Computed values

| formula | space group | functional | result |
|---|---|---|---|
| cubic Y<sub>3</sub>LuAl<sub>4</sub> | Im-3m | LDA | mean atomic volume 22 Å³/atom |
| orthorhombic RuAl<sub>7</sub> | Cmmm | r²SCAN | calculated band gap 0.0 eV |